Relaxed structures from a DFT study of these cases:
- H2 adsorbed on amorphous Ta2O5 with 4.7 OH per nm², carrying the product of O-H* + MoCp2H2 → O-MoH(C5H5)2* + H2
- the reaction MoH(C5H5)2* + H2 → MoH2(C5H5)2* + H* (with that H on an atom that held the fragment, and then MoC10H12 leaves to the gas) on amorphous Ta2O5 with 4.7 OH per nm², carrying the product of O-H* + MoCp2H2 → O-MoH(C5H5)2* + H2
- the reaction MoH(C5H5)2* + H2 → MoH2(C5H5)* + CpH on amorphous Ta2O5 with 4.7 OH per nm², carrying the product of O-H* + MoCp2H2 → O-MoH(C5H5)2* + H2

They can include metastable forms and reference structures, such as a clean host or a free molecule. Learned potentials proposed many of the starting structures, and made any amorphous part.

A slab (C10H22MoO66Ta24), relaxed in r2SCAN+rVV10 with the first 49 atoms held:
123
Lattice="11.1278 0 0 -0.443 11.4116 0 0 0 30" pbc="T T F"
H 3.724 9.519 6
H 2.882 7.387 6.176
O 2.842 9.295 6.318
O 2.924 6.495 6.567
H 0.595 9.244 6.573
H 1.854 0.684 7.546
O 0.745 9.534 7.479
H 6.773 5.905 7.679
O 9.882 7.999 7.74
O 7.698 6.181 7.752
O 4.599 10.292 7.785
O 2.536 0.328 8.125
O 4.84 5.154 8.054
Ta 2.679 9.712 8.248
Ta 3.183 6.081 8.387
O 7.596 0.341 8.471
O 9.711 10.951 8.577
H 5.228 4.592 8.747
O 1.61 5.16 8.701
O 10.525 2.332 8.774
O 10.202 5.142 8.752
Ta 9.133 6.652 8.841
O 3.209 7.957 8.753
Ta 5.841 0.005 9.033
O 1.934 2.64 8.963
Ta 10.502 9.309 9.037
O 4.866 1.625 9.154
Ta 9.224 1.087 9.33
Ta 0.372 3.85 9.551
O 7.918 2.576 9.663
O 1.227 9.526 9.707
Ta 3.028 1.444 9.814
O 8.508 8.423 9.819
O 3.427 10.754 9.916
O -0.254 7.551 10.128
O 3.652 5.792 10.381
O 8.093 5.994 10.474
O 5.946 4.169 10.618
O 5.814 10.594 10.649
Ta 7.89 4.029 10.814
O 9.86 3.814 10.904
O 9.649 0.663 11.041
O 5.704 8.032 10.97
O 10.435 9.963 11.014
O 1.763 1.004 11.234
O 3.557 2.826 11.165
O 1.224 3.877 11.188
Ta 7.494 7.897 11.373
O 2.809 8.551 11.393
Ta 0.81 8.432 11.543
Ta 4.329 4.616 11.551
Ta 4.379 9.509 11.612
Ta 0.232 0 12.213
O 1.225 6.767 12.419
O 7.7 9.415 12.462
O 3.755 11.192 12.514
O -0.051 2.038 12.561
O 8.006 3.504 12.589
Ta 1.947 2.719 12.714
O 10.204 8.099 12.702
O 0.993 9.988 12.721
O 5.36 5.568 12.856
Ta 10.018 3.582 13.006
O 2.925 4.59 12.959
O 9.966 5.424 12.991
O 7.704 6.825 12.987
O 4.818 8.992 13.347
O 3.557 2.262 13.677
O 9.693 11.117 13.69
O 1.602 0.866 13.771
O 0.796 3.921 13.851
Ta 1.738 5.827 14.015
Ta 3.443 0.35 14.077
Ta 9.651 7.014 14.066
O 3.075 7.13 14.241
Ta 8.188 10.166 14.15
O 6.684 11.305 14.231
Ta 6.473 5.961 14.313
O 9.406 3.198 14.789
O 0.139 6.657 14.922
O 8.661 8.498 14.953
O 2.885 10.041 15.01
O 8.324 5.718 15.147
Ta 4 8.516 15.149
O 6.264 4.311 15.214
O 5.681 7.271 15.279
O 4.777 0.778 15.471
O 2.322 5.273 15.839
Ta 8.023 3.832 15.92
Ta 6.505 0.378 16.036
O 7.291 2.062 16.226
O 5.389 9.704 16.154
O 7.971 10.76 16.164
H 1.817 4.591 16.291
H 6.094 9.123 16.461
H 2.981 6.867 16.741
O 3.362 7.766 16.793
H 7.816 7.676 16.868
H 8.376 10.343 16.929
H 6.625 5.647 17.335
H 5.089 3.773 17.551
O 8.605 4.176 17.609
H 9.986 6.409 17.675
C 8.026 7.409 17.892
O 6.35 0.174 17.965
C 9.203 6.765 18.328
H 5.426 10.833 18.315
C 5.52 3.967 18.522
H 6.956 2.295 18.761
Mo 7.342 5.373 18.809
C 7.18 7.608 19.025
H 6.22 8.1 19.021
C 6.485 3.169 19.184
H 4.449 5.826 19.17
C 5.199 5.078 19.37
C 9.128 6.533 19.721
C 7.872 7.075 20.161
H 9.89 6.085 20.337
C 6.809 3.758 20.418
C 5.999 4.939 20.549
H 7.514 3.377 21.138
H 7.542 7.129 21.184
H 5.952 5.572 21.418

A slab (C5H18MoO66Ta24), relaxed in r2SCAN+rVV10 with the first 49 atoms held:
114
Lattice="11.1278 0 0 -0.443 11.4116 0 0 0 30" pbc="T T F"
H 3.724 9.519 6
H 2.882 7.387 6.176
O 2.842 9.295 6.318
O 2.924 6.495 6.567
H 0.595 9.244 6.573
H 1.854 0.684 7.546
O 0.745 9.534 7.479
H 6.773 5.905 7.679
O 9.882 7.999 7.74
O 7.698 6.181 7.752
O 4.599 10.292 7.785
O 2.536 0.328 8.125
O 4.84 5.154 8.054
Ta 2.679 9.712 8.248
Ta 3.183 6.081 8.387
O 7.596 0.341 8.471
O 9.711 10.951 8.577
H 5.228 4.592 8.747
O 1.61 5.16 8.701
O 10.525 2.332 8.774
O 10.202 5.142 8.752
Ta 9.133 6.652 8.841
O 3.209 7.957 8.753
Ta 5.841 0.005 9.033
O 1.934 2.64 8.963
Ta 10.502 9.309 9.037
O 4.866 1.625 9.154
Ta 9.224 1.087 9.33
Ta 0.372 3.85 9.551
O 7.918 2.576 9.663
O 1.227 9.526 9.707
Ta 3.028 1.444 9.814
O 8.508 8.423 9.819
O 3.427 10.754 9.916
O -0.254 7.551 10.128
O 3.652 5.792 10.381
O 8.093 5.994 10.474
O 5.946 4.169 10.618
O 5.814 10.594 10.649
Ta 7.89 4.029 10.814
O 9.86 3.814 10.904
O 9.649 0.663 11.041
O 5.704 8.032 10.97
O 10.435 9.963 11.014
O 1.763 1.004 11.234
O 3.557 2.826 11.165
O 1.224 3.877 11.188
Ta 7.494 7.897 11.373
O 2.809 8.551 11.393
Ta 0.81 8.432 11.544
Ta 4.328 4.613 11.55
Ta 4.378 9.51 11.612
Ta -0.215 11.409 12.218
O 1.22 6.762 12.407
O 7.708 9.411 12.46
O 3.756 11.196 12.511
O -0.047 2.035 12.556
O 8.009 3.51 12.591
Ta 1.95 2.714 12.714
O 10.206 8.101 12.718
O 0.994 9.989 12.722
O 5.367 5.535 12.878
Ta 10.038 3.594 12.988
O 2.928 4.586 12.957
O 9.959 5.435 12.986
O 7.693 6.831 12.996
O 4.821 8.993 13.345
O 3.561 2.264 13.68
O 9.689 11.113 13.691
O 1.603 0.87 13.769
O 0.796 3.926 13.839
Ta 1.749 5.835 14.007
Ta 3.444 0.351 14.075
Ta 9.656 7.016 14.082
O 3.092 7.13 14.2
Ta 8.191 10.148 14.16
O 6.665 11.254 14.238
Ta 6.477 5.976 14.319
O 9.426 3.186 14.772
O 0.153 6.661 14.912
O 8.648 8.482 14.963
O 2.879 10.044 15.001
O 8.319 5.682 15.132
Ta 3.989 8.518 15.144
O 6.258 4.309 15.25
O 5.664 7.258 15.292
O 4.782 0.769 15.469
O 2.321 5.299 15.835
Ta 7.996 3.786 15.852
Ta 6.498 0.335 16.046
O 7.321 2.025 16.158
O 5.386 9.678 16.167
O 7.973 10.748 16.169
H 1.776 4.711 16.365
H 6.077 9.084 16.487
H 2.873 6.878 16.696
O 3.295 7.762 16.748
H 8.393 10.335 16.928
H 4.69 3.346 17.214
O 8.366 4.245 17.626
H 4.595 5.989 17.829
O 6.334 0.191 17.961
C 4.858 3.781 18.188
H 5.521 10.842 18.414
C 4.784 5.179 18.517
Mo 6.842 4.405 18.789
H 7.048 5.991 19.273
C 5.165 3.087 19.41
H 5.343 2.027 19.502
C 4.972 5.313 19.927
H 7.448 3.809 20.227
C 5.202 4.043 20.468
H 4.989 6.244 20.468
H 5.431 3.828 21.498

A slab (C5H18MoO66Ta24), relaxed in r2SCAN+rVV10 with the first 49 atoms held:
114
Lattice="11.1278 0 0 -0.443 11.4116 0 0 0 30" pbc="T T F"
H 3.724 9.519 6
H 2.882 7.387 6.176
O 2.842 9.295 6.318
O 2.924 6.495 6.567
H 0.595 9.244 6.573
H 1.854 0.684 7.546
O 0.745 9.534 7.479
H 6.773 5.905 7.679
O 9.882 7.999 7.74
O 7.698 6.181 7.752
O 4.599 10.292 7.785
O 2.536 0.328 8.125
O 4.84 5.154 8.054
Ta 2.679 9.712 8.248
Ta 3.183 6.081 8.387
O 7.596 0.341 8.471
O 9.711 10.951 8.577
H 5.228 4.592 8.747
O 1.61 5.16 8.701
O 10.525 2.332 8.774
O 10.202 5.142 8.752
Ta 9.133 6.652 8.841
O 3.209 7.957 8.753
Ta 5.841 0.005 9.033
O 1.934 2.64 8.963
Ta 10.502 9.309 9.037
O 4.866 1.625 9.154
Ta 9.224 1.087 9.33
Ta 0.372 3.85 9.551
O 7.918 2.576 9.663
O 1.227 9.526 9.707
Ta 3.028 1.444 9.814
O 8.508 8.423 9.819
O 3.427 10.754 9.916
O -0.254 7.551 10.128
O 3.652 5.792 10.381
O 8.093 5.994 10.474
O 5.946 4.169 10.618
O 5.814 10.594 10.649
Ta 7.89 4.029 10.814
O 9.86 3.814 10.904
O 9.649 0.663 11.041
O 5.704 8.032 10.97
O 10.435 9.963 11.014
O 1.763 1.004 11.234
O 3.557 2.826 11.165
O 1.224 3.877 11.188
Ta 7.494 7.897 11.373
O 2.809 8.551 11.393
Ta 4.329 4.616 11.55
Ta 0.811 8.432 11.543
Ta 4.38 9.509 11.614
Ta 0.232 -0.001 12.214
O 1.219 6.762 12.41
O 7.705 9.412 12.461
O 3.758 11.193 12.515
O -0.049 2.035 12.563
O 8.003 3.497 12.58
Ta 1.946 2.718 12.716
O 10.206 8.1 12.716
O 0.994 9.987 12.721
O 5.357 5.58 12.852
Ta 10.019 3.584 12.999
O 2.929 4.588 12.961
O 9.945 5.425 13.011
O 7.704 6.829 12.998
O 4.825 8.988 13.346
O 3.56 2.264 13.679
O 9.697 11.112 13.691
O 1.606 0.866 13.77
O 0.79 3.926 13.844
Ta 1.746 5.835 14.01
Ta 3.448 0.353 14.077
Ta 9.654 7.024 14.086
O 3.083 7.135 14.216
Ta 8.193 10.16 14.154
O 6.684 11.295 14.23
Ta 6.476 5.962 14.304
O 9.376 3.184 14.769
O 0.152 6.668 14.913
O 8.65 8.496 14.965
O 2.895 10.045 15.009
O 6.284 4.262 15.133
Ta 4.002 8.515 15.149
O 8.323 5.701 15.172
O 5.657 7.23 15.297
O 4.79 0.779 15.47
O 2.309 5.299 15.845
Ta 8.004 3.836 15.905
Ta 6.515 0.368 16.035
O 5.413 9.685 16.146
O 7.308 2.06 16.202
O 7.985 10.77 16.163
H 1.737 4.715 16.352
H 6.116 9.095 16.445
H 2.895 6.884 16.708
O 3.322 7.765 16.768
H 8.388 10.333 16.917
H 6.931 5.356 17.306
H 4.984 3.149 17.403
O 8.868 3.977 17.661
H 4.705 5.779 17.879
O 6.34 0.18 17.961
C 5.263 3.656 18.314
H 5.464 10.813 18.321
Mo 7.332 4.404 18.613
C 5.088 5.05 18.578
H 7.616 5.97 19.127
C 5.823 3.067 19.496
H 6.081 2.023 19.602
C 5.523 5.314 19.897
H 5.544 6.283 20.367
C 5.99 4.109 20.466
H 6.412 4 21.453

A slab (H12O66Ta24), relaxed in r2SCAN+rVV10 with the first 49 atoms held:
102
Lattice="11.1278 0 0 -0.443 11.4116 0 0 0 30" pbc="T T F"
H 3.724 9.519 6
H 2.882 7.387 6.176
O 2.842 9.295 6.318
O 2.924 6.495 6.567
H 0.595 9.244 6.573
H 1.854 0.684 7.546
O 0.745 9.534 7.479
H 6.773 5.905 7.679
O 9.882 7.999 7.74
O 7.698 6.181 7.752
O 4.599 10.291 7.785
O 2.536 0.328 8.125
O 4.84 5.154 8.054
Ta 2.679 9.712 8.248
Ta 3.183 6.081 8.387
O 7.596 0.341 8.471
O 9.711 10.951 8.577
H 5.228 4.593 8.747
O 1.61 5.16 8.701
O 10.525 2.332 8.774
O 10.202 5.142 8.752
Ta 9.133 6.652 8.841
O 3.209 7.957 8.753
Ta 5.841 0.005 9.033
O 1.934 2.64 8.963
Ta 10.502 9.309 9.037
O 4.866 1.625 9.154
Ta 9.224 1.087 9.33
Ta 0.371 3.85 9.551
O 7.918 2.576 9.663
O 1.227 9.525 9.707
Ta 3.028 1.444 9.814
O 8.508 8.423 9.819
O 3.427 10.754 9.916
O -0.254 7.551 10.129
O 3.652 5.793 10.381
O 8.093 5.995 10.474
O 5.946 4.169 10.618
O 5.814 10.594 10.649
Ta 7.89 4.029 10.814
O 9.86 3.814 10.904
O 9.649 0.663 11.041
O 5.704 8.032 10.97
O 10.435 9.963 11.014
O 1.763 1.004 11.234
O 3.557 2.826 11.165
O 1.224 3.877 11.188
Ta 7.494 7.897 11.373
O 2.809 8.551 11.393
Ta 0.819 8.412 11.547
Ta 4.325 4.611 11.551
Ta 4.375 9.522 11.608
Ta -0.199 11.398 12.213
O 1.229 6.726 12.37
O 7.719 9.408 12.463
O 3.765 11.227 12.503
O -0.049 2.026 12.56
O 8.002 3.507 12.584
Ta 1.94 2.725 12.714
O 10.237 8.097 12.749
O 1.005 9.981 12.715
O 2.917 4.611 12.944
O 5.374 5.517 12.889
Ta 10.036 3.59 12.977
O 9.938 5.435 13.002
O 7.702 6.837 13.009
O 4.826 9.03 13.343
O 3.553 2.317 13.716
O 9.717 11.103 13.697
O 1.632 0.877 13.757
O 0.775 3.933 13.811
Ta 1.741 5.849 14.022
Ta 3.481 0.396 14.075
Ta 9.662 7.012 14.1
O 2.967 7.285 14.197
Ta 8.21 10.156 14.158
O 6.726 11.316 14.239
Ta 6.478 5.973 14.327
O 9.394 3.181 14.753
O 0.169 6.622 14.942
O 8.66 8.484 14.97
O 2.891 10.118 15.036
Ta 3.973 8.567 15.135
O 8.325 5.697 15.17
O 5.623 7.262 15.246
O 6.27 4.318 15.286
O 4.846 0.813 15.451
O 2.498 5.168 15.695
H 3.089 4.417 15.8
Ta 8.019 3.798 15.874
Ta 6.541 0.356 16.057
O 5.426 9.72 16.124
O 7.372 2.056 16.238
O 8.014 10.758 16.171
H 6.077 9.114 16.497
H 3.058 6.909 16.822
O 3.377 7.825 16.784
H 8.407 10.302 16.918
O 8.538 4.253 17.628
O 6.374 0.182 17.964
H 8.56 3.671 18.391
H 5.499 10.872 18.425
